Within optB88-vdW, trigonal ordered InAs<sub>0.5</sub>Sb<sub>0.5</sub> (space group P3m1, #156) is found to have a lowest optical phonon frequency at Γ (imaginary shown as negative) of 30.47 cm⁻¹.
orthorhombic ordered Sn<sub>0.5</sub>Ge<sub>0.5</sub>O<sub>2</sub> (space group Cmmm, #65) (under uniaxial strain of +3% in the [001] direction) was studied in PET-MAD-S 1.6 (machine-learned potential), where its lowest optical phonon frequency at Γ (imaginary shown as negative) equals 147.4 cm⁻¹.
Within PBEsol, rhombohedral AgAu<sub>3</sub>O<sub>2</sub> (space group R-3m, #166) is found to have a lowest optical phonon frequency at Γ (imaginary shown as negative) of 61.46 cm⁻¹.
Within PBE+D3(BJ), NbWS4 (space group P-6m2) (+4.5% biaxial strain in the (0001) plane, other dimensions held) is found to have a lowest optical phonon frequency at Γ (imaginary shown as negative) of 22.48 cm⁻¹.
tetragonal ordered Sc<sub>0.25</sub>Ga<sub>0.5</sub>Al<sub>0.25</sub>N (space group P-42m, #111) (at 16 gigapascals) was studied in PBEsol, where its lowest optical phonon frequency at Γ (imaginary shown as negative) equals 180.0 cm⁻¹ and its mean electronic dielectric constant ε<sub>∞</sub> equals 5.838.
Within PBEsol, hcp Ir (space group P6<sub>3</sub>/mmc, #194) ((0001) biaxial strain, ε = +2%) is found to have a lowest optical phonon frequency at Γ (imaginary shown as negative) of 127.2 cm⁻¹.
tetragonal Cu<sub>2</sub>CdGeTe<sub>4</sub> (space group I-4, #82) was studied in PET-OMAD-S (machine-learned potential), where its lowest optical phonon frequency at Γ (imaginary shown as negative) equals 44.59 cm⁻¹.
Cs2NaLaCl6 (space group Fm-3m) (on the lattice of Cs2NaInCl6) was studied in PBEsol, where its lowest optical phonon frequency at Γ (imaginary shown as negative) equals -46.19 cm⁻¹, its mean electronic dielectric constant ε<sub>∞</sub> equals 3.012, its isotropically averaged refractive index n(λ → ∞) equals 1.736 and its birefringence Δn (n<sub>e</sub> − n<sub>o</sub>) equals 0.000.
Within MACE-MPA-0 (machine-learned potential), tetragonal RhPd (space group P4/mmm, #123) is found to have a lowest optical phonon frequency at Γ (imaginary shown as negative) of 141.1 cm⁻¹.
trigonal BeZn<sub>3</sub>S<sub>3</sub>Se (space group P3m1, #156) was studied in PBEsol, where its lowest optical phonon frequency at Γ (imaginary shown as negative) equals 52.28 cm⁻¹.
A sheet of AgGaSSe was studied in PET-OMat-S (machine-learned potential), where its lowest optical phonon frequency at Γ (imaginary shown as negative) equals 26.90 cm⁻¹.
cubic Li<sub>3</sub>NbS<sub>4</sub> (space group P-43m, #215) ((001) biaxial strain, ε = +2.25%) was studied in PET-OMat-S (machine-learned potential), where its lowest optical phonon frequency at Γ (imaginary shown as negative) equals 89.52 cm⁻¹.
trigonal ordered W<sub>0.5</sub>Mo<sub>0.5</sub>S<sub>1.5</sub>Se<sub>0.5</sub> (space group P3m1, #156) ((0001) plane strained biaxially by -4.5%, remaining dimensions unchanged) was studied in PBE+D3(BJ), where its lowest optical phonon frequency at Γ (imaginary shown as negative) equals 40.61 cm⁻¹, its mean electronic dielectric constant ε<sub>∞</sub> equals 13.32 and its isotropically averaged refractive index n(λ → ∞) equals 3.650.
Within SevenNet-0 (machine-learned potential), hexagonal WCo (space group P-6m2, #187) (using the WRu cell parameters) is found to have a lowest optical phonon frequency at Γ (imaginary shown as negative) of 49.54 cm⁻¹.
Within PBE, orthorhombic ordered In<sub>0.5</sub>Ga<sub>0.5</sub>P<sub>0.5</sub>Sb<sub>0.5</sub> (space group Pmm2, #25) is found to have a lowest optical phonon frequency at Γ (imaginary shown as negative) of 37.76 cm⁻¹.
Within MACE-MPA-0 (machine-learned potential), rhombohedral Rb<sub>4</sub>ZnPAs (space group R3m, #160) is found to have a lowest optical phonon frequency at Γ (imaginary shown as negative) of 32.57 cm⁻¹.
trigonal InGa<sub>4</sub>AlN<sub>6</sub> (space group P3m1, #156) was studied in PET-MAD-S 1.6 (machine-learned potential), where its lowest optical phonon frequency at Γ (imaginary shown as negative) equals 64.18 cm⁻¹.
trigonal HgCd<sub>2</sub>S<sub>2</sub>Se (space group P3m1, #156) was studied in PBEsol, where its lowest optical phonon frequency at Γ (imaginary shown as negative) equals 27.29 cm⁻¹.
Within MACE-MPA-0 (machine-learned potential), orthorhombic Mg<sub>3</sub>SiTe (space group Pmmm, #47) is found to have a lowest optical phonon frequency at Γ (imaginary shown as negative) of -149.2 cm⁻¹.
Experiment gives unstrained AlN (P63mc) an electronic permittivity of 4.6 and a refractive index of 2.15 (at 413.3 nm). Within PBEsol, wurtzite AlN (space group P63mc) (on the lattice of GaN) is found to have a lowest optical phonon frequency at Γ (imaginary shown as negative) of 233.2 cm⁻¹, a mean electronic dielectric constant ε<sub>∞</sub> of 4.753, an isotropically averaged refractive index n(λ → ∞) of 2.180 and a birefringence Δn (n<sub>e</sub> − n<sub>o</sub>) of 0.059.
Within PBEsol, tetragonal Cu<sub>2</sub>CdTiS<sub>4</sub> (space group I-42m, #121) ((110) biaxial strain, ε = -2.25%) is found to have a lowest optical phonon frequency at Γ (imaginary shown as negative) of 51.30 cm⁻¹.
rhombohedral Fe<sub>3</sub>Rh (space group R-3m, #166) was studied in MACE-MPA-0 (machine-learned potential), where its lowest optical phonon frequency at Γ (imaginary shown as negative) equals 98.11 cm⁻¹.
Within PBE, an isolated sheet of GaTe is found to have a lowest optical phonon frequency at Γ (imaginary shown as negative) of 40.67 cm⁻¹.
Within PET-OMAD-S (machine-learned potential), tetragonal Cu<sub>2</sub>HgBr<sub>4</sub> (space group I-42m, #121) is found to have a lowest optical phonon frequency at Γ (imaginary shown as negative) of 31.85 cm⁻¹.
hexagonal WHfSe<sub>2</sub>Te<sub>2</sub> (space group P-6m2, #187) was studied in PBE+D3(BJ), where its lowest optical phonon frequency at Γ (imaginary shown as negative) equals 24.02 cm⁻¹.
rhombohedral CsBrF<sub>6</sub> (space group R-3, #148) was studied in SevenNet-l3i5 (machine-learned potential), where its lowest optical phonon frequency at Γ (imaginary shown as negative) equals 45.95 cm⁻¹.
rhombohedral Y<sub>2</sub>Ga<sub>3</sub>N<sub>5</sub> (space group R-3m, #166) was studied in MACE-MPA-0 (machine-learned potential), where its lowest optical phonon frequency at Γ (imaginary shown as negative) equals -183.8 cm⁻¹.
Within PET-OMat-S (machine-learned potential), L10 PtZn (space group P4/mmm) is found to have a lowest optical phonon frequency at Γ (imaginary shown as negative) of 150.5 cm⁻¹.
Within SevenNet-0 (machine-learned potential), orthorhombic SrTi<sub>2</sub>HfO<sub>6</sub> (space group Imm2, #44) is found to have a lowest optical phonon frequency at Γ (imaginary shown as negative) of -116.2 cm⁻¹.
trigonal ordered HgSe<sub>0.5</sub>Te<sub>0.5</sub> (space group P3m1, #156) was studied in PBEsol, where its lowest optical phonon frequency at Γ (imaginary shown as negative) equals 18.55 cm⁻¹.
Within MACE-MPA-0 (machine-learned potential), orthorhombic ZrVN (space group Pmn2<sub>1</sub>, #31) is found to have a lowest optical phonon frequency at Γ (imaginary shown as negative) of 51.17 cm⁻¹.
BPS4 (space group I222) (+1.2% biaxial strain in the (001) plane) was studied in CHGNet 0.3.0+D3(BJ) (machine-learned potential) (remark: doubtful: it relaxed to a cell whose proportions differ from the given one's by over 8%), where its lowest optical phonon frequency at Γ (imaginary shown as negative) equals -74.10 cm⁻¹.